DFT results

At the RPBE level, a (100)-oriented ZnNaSb surface [No. 129] (film 11.0 angstroms in thickness) (remark: doubtful: it includes the strain energy of another functional's geometry) shows a surface energy of 0.36 J/m2.